First-principles data

At the GGA-PBEsol level, MgHgIn (space group P4mm, #99) (wavelength: 250, thickness: 10) shows a minimum principal-axis plasma energy ħω_p,min of 7.40 eV, a reflectance at 250 nm of 84 %, a plasmonic quality factor −ε1/ε2 at 250 nm of 4.18, a lightness index L* of 95, a CIELAB red–green component of 0.00 and a CIELAB yellow-blue coordinate b* of 0.00.
At the GGA-PBEsol level, YPt2In (space group P6_3/mmc, #194) (wavelength: 633, thickness: 10) shows a minimum principal-axis plasma energy ħω_p,min of 4.14 eV, a median-to-maximum ratio of the plasma frequencies along the three principal axes of 1, a reflectance at 633 nm of 50 %, a plasmonic quality factor −ε1/ε2 at 633 nm of 0.17, a lightness index L* of 75 and a CIELAB red–green component of 0.00.
At the r²SCAN level, NaSn2As2 (space group R-3m, #166) shows a minimum principal-axis plasma energy ħω_p,min of 1.84 eV, a solar absorptivity of a planar surface of 59 %, a plasmonic quality factor −ε1/ε2 at 555 nm of 0.00, a reflectance at 555 nm of 40 %, a visible light transmittance of a film 10 nm thick of 31 % and a polarization-dependent reflectance difference (555 nm) of 11 points.
At the r²SCAN level, Li4Pt3Bi3 (space group Imm2, #44) (wavelength: 633, thickness: 10) shows a minimum principal-axis plasma energy ħω_p,min of 4.34 eV, a median-to-maximum ratio of the plasma frequencies along the three principal axes of 0.96, a reflectance at 633 nm of 73 %, a plasmonic quality factor −ε1/ε2 at 633 nm of 1.62, a lightness index L* of 79 and a CIELAB red–green component of 8.
According to r2SCAN+rVV10, K3Pd2AuH7 (space group Pmmm) (wavelength: 633, thickness: 10) has a minimum principal-axis plasma energy ħω_p,min of 0.21 eV, an optical transmission window width above the lowest-energy plasmon of 0.00 eV, a reflectance at 633 nm of 56 %, a plasmonic quality factor −ε1/ε2 at 633 nm of 0.00, a lightness index L* of 70 and a CIELAB red–green component of 10.
At the r²SCAN level, BaTaS3 (space group P6_3/mmc, #194) shows a minimum principal-axis plasma energy ħω_p,min of 1.60 eV, a solar absorptivity of a planar surface of 70 %, a plasmonic quality factor −ε1/ε2 at 633 nm of 0.00, a reflectance at 633 nm of 25 % and a visible light transmittance of a film 10 nm thick of 57 %.
At the GGA-PBEsol level, Ca2Al3Si (space group R-3m, #166) (wavelength: 633, thickness: 10) shows a minimum principal-axis plasma energy ħω_p,min of 4.74 eV, a median-to-maximum ratio of the plasma frequencies along the three principal axes of 1, a reflectance at 633 nm of 60 %, a plasmonic quality factor −ε1/ε2 at 633 nm of 0.17, a lightness index L* of 82 and a CIELAB red–green component of -1.
At the GGA-PBEsol level, Sc2Au (space group Pnma, #62) (wavelength: 633, thickness: 10) shows a minimum principal-axis plasma energy ħω_p,min of 1.78 eV and a median-to-maximum ratio of the plasma frequencies along the three principal axes of 0.73.
According to r²SCAN, SrYS2 (space group Fd-3m, #227) has a minimum principal-axis plasma energy ħω_p,min of 4.17 eV, a solar absorptivity of a planar surface of 46 %, a plasmonic quality factor −ε1/ε2 at 633 nm of 1.15, a reflectance at 633 nm of 49 %, a visible light transmittance of a film 10 nm thick of 91 % and a polarization-dependent reflectance difference (633 nm) of 0 points.
At the r²SCAN level, AcTe3S (space group P4/nmm, #129) (wavelength: 633, thickness: 10) shows a minimum principal-axis plasma energy ħω_p,min of 0.15 eV, a reflectance at 633 nm of 62 %, a plasmonic quality factor −ε1/ε2 at 633 nm of 1.37, a lightness index L* of 82, a CIELAB red–green component of -2 and a CIELAB yellow-blue coordinate b* of 6.
At the r2SCAN+rVV10 level, Nb4C2SCl2 (space group R3m, #160) shows a minimum principal-axis plasma energy ħω_p,min of 0.50 eV, a solar absorptivity of a planar surface of 43 %, a plasmonic quality factor −ε1/ε2 at 633 nm of 0.22 and a reflectance at 633 nm of 59 %.
At the GGA-PBEsol level, LiTiNi2 (space group Fm-3m, #225) (wavelength: 350, thickness: 10) shows a minimum principal-axis plasma energy ħω_p,min of 5.75 eV, a median-to-maximum ratio of the plasma frequencies along the three principal axes of 1, a reflectance at 350 nm of 63 %, a plasmonic quality factor −ε1/ε2 at 350 nm of 0.47, a lightness index L* of 78 and a CIELAB red–green component of -2.
According to r²SCAN, ScHfTi2N4 (space group P3m1) has a minimum principal-axis plasma energy ħω_p,min of 4.40 eV, a solar absorptivity of a planar surface of 26 %, a plasmonic quality factor −ε1/ε2 at 633 nm of 4.07, a reflectance at 633 nm of 86 %, a polarization-dependent reflectance difference (633 nm) of 0 points and a median-to-maximum ratio of the plasma frequencies along the three principal axes of 1.
At the r²SCAN level, KCaBe4As4 (space group Cmmm) shows a minimum principal-axis plasma energy ħω_p,min of 0.70 eV, a solar absorptivity of a planar surface of 59 %, a plasmonic quality factor −ε1/ε2 at 633 nm of 0.00, a reflectance at 633 nm of 11 %, a visible light transmittance of a film 10 nm thick of 84 % and a polarization-dependent reflectance difference (633 nm) of 26 points.
According to r²SCAN, CaDyS2 (space group Fd-3m, #227) has a minimum principal-axis plasma energy ħω_p,min of 4.52 eV, a solar absorptivity of a planar surface of 45 %, a visible light transmittance of a film 200 nm thick of 7 % and a median-to-maximum ratio of the plasma frequencies along the three principal axes of 1.
According to GGA-PBEsol, Y6Cu5Si7 (space group P-62m, #189) (wavelength: 633, thickness: 10) has a minimum principal-axis plasma energy ħω_p,min of 1.88 eV, a median-to-maximum ratio of the plasma frequencies along the three principal axes of 1, a reflectance at 633 nm of 41 %, a plasmonic quality factor −ε1/ε2 at 633 nm of 0.00, a lightness index L* of 70 and a CIELAB red–green component of -1.